SiPCl (P1, no. 1) (uniaxial strain ε = +1.6% along [001]) was studied in GLLB-SC, where its calculated E$_{g}$^dir equals 1.773 eV.